| formula | space group | case | method | remark | εs |
|---|---|---|---|---|---|
| K2CuAs | Cmcm | at 3 GPa | PBE | doubtful | 10.5 |